Computed values

Ba2NbSnO6 [Fm-3m]; GGA-PBEsol (remark: doubtful: the cell and its end members may not have kept one structure); mixing energy relative to BaSnO3 and BaNbO3 in the Pm-3m structure 64.31 meV atom⁻¹